{"formula": "tetragonal Tl3SeO4F", "sg": "I4/mcm", "case": "[001] axis strained uniaxially by -1.2%", "xc": "HSE06@PBE", "calculated E_gap [eV]": 4.07}